Calculated properties

Calculations on monoclinic MnNi2 [P2_1/m, monoclinic] with MEAM (force field) yield a shear modulus (Hill average) of 70.36 GPa, a Young's modulus (Hill average) of 186.4 GPa, a Poisson's ratio (Hill average) of 0.324, a longitudinal speed of sound in a polycrystal of 5.705 km/s, a transverse speed of sound in a polycrystal of 2.909 km/s and an elastic Debye temperature of 430.3 K.

With BLYP, we obtain for cubic NaTaO3 a shear modulus (Hill average) of 110.0 GPa, a Young's modulus (Hill average) of 276.2 GPa, an elastic constant C11 of 422.4 GPa, an elastic constant C12 of 70.80 GPa and an elastic constant C44 of 79.63 GPa.

With PET-MAD-S 1.6 (machine-learned potential), we obtain for Nb4W2Si3Ge [Imma] a shear modulus (Hill average) of 107.5 GPa, a Young's modulus (Hill average) of 272.4 GPa, a highest zone-centre vibration of the computed cell of 427.8 cm⁻¹, an energy relative to the Amm2 order of 1.791 meV/atom, a Poisson's ratio (Hill average) of 0.267 and a longitudinal speed of sound in a polycrystal of 5.918 km/s.

Calculations on trigonal MgCd2F6 [P-31m, trigonal] with PBEsol yield a shear modulus (Hill average) of 30.79 GPa, a Young's modulus (Hill average) of 82.56 GPa, an elastic constant C11 of 141.5 GPa, an elastic constant C12 of 79.08 GPa and an elastic constant C13 of 71.21 GPa.

With PET-OMat-S (machine-learned potential), we obtain for cubic CrPd12 [Im-3, cubic] (remark: not the ground state) a shear modulus (Hill average) of 47.12 GPa, a Young's modulus (Hill average) of 129.2 GPa, an elastic constant C11 of 245.6 GPa, an elastic constant C12 of 126.4 GPa, an elastic constant C44 of 40.23 GPa and a Poisson's ratio (Hill average) of 0.370.

With MACE-MPA-0 (machine-learned potential), we obtain for InAl3SbAs3 [Pmm2] a shear modulus (Hill average) of 27.23 GPa, a Young's modulus (Hill average) of 71.29 GPa, a Poisson's ratio (Hill average) of 0.309, a Vickers hardness (empirical estimate) of 4.112 GPa, a longitudinal speed of sound in a polycrystal of 4.801 km/s and a transverse speed of sound in a polycrystal of 2.524 km/s.

Calculations on hexagonal UAs [P6_3/mmc, hexagonal] (started as wurtzite) with MACE-MPA-0 (machine-learned potential) yield a shear modulus (Hill average) of 11.93 GPa, a Young's modulus (Hill average) of 33.83 GPa, an energy relative to the Pm-3m structure of 297.9 meV/atom and a Poisson's ratio (Hill average) of 0.417.

Calculations on tetragonal VMoCo8 [P4/m, tetragonal] with SevenNet-0 (machine-learned potential) yield a shear modulus (Hill average) of 62.77 GPa, a Young's modulus (Hill average) of 172.5 GPa, an elastic constant C11 of 299.3 GPa, an elastic constant C12 of 187.0 GPa, an elastic constant C13 of 204.0 GPa and an elastic constant C33 of 270.7 GPa.

With MACE-MPA-0 (machine-learned potential), we obtain for rhombohedral Zr7Rh6 [R-3m, rhombohedral] a shear modulus (Hill average) of 54.91 GPa, a Young's modulus (Hill average) of 147.1 GPa, an elastic constant C11 of 251.6 GPa, an elastic constant C12 of 98.48 GPa, an elastic constant C13 of 106.9 GPa and an elastic constant C33 of 244.2 GPa.

With PET-OMAD-S (machine-learned potential), we obtain for trigonal SrCd3Au4 [P3m1, trigonal] a shear modulus (Hill average) of 9.71 GPa, a Young's modulus (Hill average) of 27.64 GPa, an elastic constant C11 of 113.3 GPa, an elastic constant C12 of 98.26 GPa, an elastic constant C13 of 36.67 GPa and an elastic constant C33 of 55.19 GPa.

Calculations on trigonal CoAu2CuSn4 [P3m1, trigonal] with PET-OMat-S (machine-learned potential) yield a shear modulus (Hill average) of 24.44 GPa, a Young's modulus (Hill average) of 66.76 GPa, an elastic constant C11 of 105.0 GPa, an elastic constant C12 of 74.32 GPa, an elastic constant C13 of 62.91 GPa and an elastic constant C33 of 138.7 GPa.

Calculations on cubic K2SnCl6 with AM05 yield a shear modulus (Hill average) of 5.66 GPa, a Young's modulus (Hill average) of 14.38 GPa, an elastic constant C11 of 16.42 GPa, an elastic constant C12 of 7.52 GPa and an elastic constant C44 of 6.64 GPa.

With MACE-MPA-0 (machine-learned potential), we obtain for tetragonal Zn3WN4 [I-42m, tetragonal] a shear modulus (Hill average) of 59.00 GPa, a Young's modulus (Hill average) of 154.6 GPa, an elastic constant C11 of 186.2 GPa, an elastic constant C12 of 108.6 GPa, an elastic constant C13 of 112.4 GPa and an elastic constant C33 of 184.7 GPa.

Calculations on Cs2SnCl5Br [I4mm] with PBEsol yield a shear modulus (Hill average) of 6.35 GPa, a Young's modulus (Hill average) of 16.07 GPa, an elastic constant C11 of 20.76 GPa, an elastic constant C12 of 5.43 GPa and an elastic constant C13 of 8.31 GPa.

Calculations on tetragonal WOs2Ga [P4/mmm, tetragonal] with MACE-MPA-0 (machine-learned potential) yield a shear modulus (Hill average) of 127.8 GPa, a Young's modulus (Hill average) of 338.3 GPa, an elastic constant C11 of 531.0 GPa, an elastic constant C12 of 176.6 GPa, an elastic constant C13 of 272.8 GPa and an elastic constant C33 of 379.3 GPa.

With PET-OMat-S (machine-learned potential), we obtain for hexagonal Mo4GaC2P [P-6m2, hexagonal] a shear modulus (Hill average) of 90.27 GPa, a Young's modulus (Hill average) of 233.4 GPa, an elastic constant C11 of 273.3 GPa, an elastic constant C12 of 108.7 GPa, an elastic constant C13 of 158.1 GPa and an elastic constant C33 of 316.9 GPa.

Calculations on tetragonal La2Ir3PdSi4 [P-4m2, tetragonal] with SevenNet-0 (machine-learned potential) yield a shear modulus (Hill average) of 28.21 GPa, a Young's modulus (Hill average) of 79.50 GPa, an elastic constant C11 of 179.0 GPa, an elastic constant C12 of 111.7 GPa, an elastic constant C13 of 134.9 GPa and an elastic constant C33 of 209.7 GPa.

Calculations on Cd5ZnSe4Te2 [P3m1] with SOGGA yield a shear modulus (Hill average) of 13.96 GPa, a Young's modulus (Hill average) of 38.28 GPa, an elastic constant C11 of 67.04 GPa, an elastic constant C12 of 41.12 GPa, an elastic constant C13 of 36.56 GPa and an elastic constant C33 of 84.50 GPa.

Calculations on triclinic Ta3NbSn2S12 [P1, triclinic] with MACE-MPA-0 (machine-learned potential) yield a shear modulus (Hill average) of 12.98 GPa, a Young's modulus (Hill average) of 31.83 GPa, a Poisson's ratio (Hill average) of 0.226, a longitudinal speed of sound in a polycrystal of 2.747 km/s, a transverse speed of sound in a polycrystal of 1.634 km/s and an elastic Debye temperature of 187.1 K.

Calculations on BaPdP [P63/mmc] with MACE-MPA-0 (machine-learned potential) yield a shear modulus (Hill average) of 27.38 GPa, a Young's modulus (Hill average) of 72.27 GPa, an elastic constant C11 of 118.5 GPa, an elastic constant C12 of 63.31 GPa, an elastic constant C13 of 40.23 GPa and an elastic constant C33 of 90.08 GPa.

Calculations on orthorhombic InGaBi2 [Pmm2, orthorhombic] with PET-OMat-S (machine-learned potential) (remark: doubtful: it relaxed to a cell whose proportions differ from the given one's by over 8%) yield a shear modulus (Hill average) of 10.35 GPa, a Young's modulus (Hill average) of 28.81 GPa, a Poisson's ratio (Hill average) of 0.391, a longitudinal speed of sound in a polycrystal of 2.578 km/s, a transverse speed of sound in a polycrystal of 1.091 km/s and an elastic Debye temperature of 119.9 K.

Calculations on cubic Sc2RuAu [Fm-3m, cubic] with PET-MAD-S 1.6 (machine-learned potential) yield a shear modulus (Hill average) of 37.35 GPa, a Young's modulus (Hill average) of 102.5 GPa, an elastic constant C11 of 162.3 GPa, an elastic constant C12 of 119.8 GPa, an elastic constant C44 of 54.46 GPa and a Poisson's ratio (Hill average) of 0.372.

With r2SCAN, we obtain for B1 MgO a shear modulus (Hill average) of 135.6 GPa, a Young's modulus (Hill average) of 321.9 GPa, an elastic constant C11 of 320.5 GPa, an elastic constant C12 of 96.36 GPa and an elastic constant C44 of 154.1 GPa. In the lab, MgO (Fm-3m) shows a shear modulus of 128 GPa, a Young's modulus of 320 GPa (cubic), a C11 of 294 GPa (periclase, single crystal, 298 K), a C12 of 96 GPa and a C44 of 155 GPa (cubic, single crystal, 298 K).

With EAM (force field), we obtain for monoclinic CoPdNi4 [C2/m, monoclinic] a shear modulus (Hill average) of 65.34 GPa, a Young's modulus (Hill average) of 173.4 GPa, a Poisson's ratio (Hill average) of 0.327, a longitudinal speed of sound in a polycrystal of 5.178 km/s, a transverse speed of sound in a polycrystal of 2.626 km/s and an elastic Debye temperature of 386.1 K.

Calculations on trigonal WMoCo8Al2 [P3m1, trigonal] with r2SCAN (remark: doubtful) yield a shear modulus (Hill average) of 60.69 GPa, a Young's modulus (Hill average) of 164.9 GPa, an elastic constant C11 of 285.2 GPa, an elastic constant C12 of 160.4 GPa, an elastic constant C13 of 137.2 GPa and an elastic constant C33 of 308.9 GPa.

With MACE-MPA-0 (machine-learned potential), we obtain for TaCo3 [I4/mmm] a shear modulus (Hill average) of 96.29 GPa, a Young's modulus (Hill average) of 252.0 GPa, an elastic constant C11 of 294.6 GPa, an elastic constant C12 of 186.2 GPa, an elastic constant C13 of 173.9 GPa and an elastic constant C33 of 320.4 GPa.

With PET-OMat-S (machine-learned potential), we obtain for CaRhFeAsP [Imm2] a shear modulus (Hill average) of 40.05 GPa, a Young's modulus (Hill average) of 99.97 GPa, a Poisson's ratio (Hill average) of 0.248, a longitudinal speed of sound in a polycrystal of 4.432 km/s, a transverse speed of sound in a polycrystal of 2.565 km/s and an elastic Debye temperature of 332.1 K.

With PET-OMat-S (machine-learned potential), we obtain for Pb2CdSnTe4 [Cmme] a shear modulus (Hill average) of 18.68 GPa, a Young's modulus (Hill average) of 48.41 GPa, a highest zone-centre vibration of the computed cell of 116.0 cm⁻¹, an energy relative to the I4/mmm order of -9.697 meV/atom, a Poisson's ratio (Hill average) of 0.296 and a longitudinal speed of sound in a polycrystal of 2.984 km/s.

Calculations on triclinic FeWCl7 [P1, triclinic] with PET-OMat-S+D3(BJ) (machine-learned potential) yield a shear modulus (Hill average) of 8.47 GPa, a Young's modulus (Hill average) of 21.11 GPa and a Poisson's ratio (Hill average) of 0.247.

Calculations on monoclinic Cu3Al2GaSe6 [C2, monoclinic] with PET-OMat-S+D3(BJ) (machine-learned potential) yield a shear modulus (Hill average) of 21.02 GPa, a Young's modulus (Hill average) of 53.24 GPa and a Poisson's ratio (Hill average) of 0.266.

With MACE-MPA-0 (machine-learned potential), we obtain for hexagonal CrMo3C2N2 [P-6m2, hexagonal] a shear modulus (Hill average) of 149.3 GPa, a Young's modulus (Hill average) of 396.6 GPa, an elastic constant C11 of 567.9 GPa, an elastic constant C12 of 263.9 GPa, an elastic constant C13 of 282.2 GPa and an elastic constant C33 of 702.8 GPa.

With PET-OMat-S (machine-learned potential), we obtain for tetragonal Mn2GeSe4 [I-42m, tetragonal] (remark: doubtful: it relaxed to a cell whose proportions differ from the given one's by over 8%) a shear modulus (Hill average) of 12.75 GPa, a Young's modulus (Hill average) of 33.45 GPa, a Poisson's ratio (Hill average) of 0.312, a longitudinal speed of sound in a polycrystal of 3.284 km/s, a transverse speed of sound in a polycrystal of 1.718 km/s and an elastic Debye temperature of 189.9 K.